Calculated properties

optB88-vdW//r2SCAN+rVV10 gives bis(1-dimethylamino-2-propoxo)copper adsorbed on Ru(0001) (clean surface) (supercell area of 1.57 nm²) (remark: not checked against measurements; the adsorbed molecule has a nearly broken bond) a molecular adsorption energy (negative if bound) of -4.17 eV.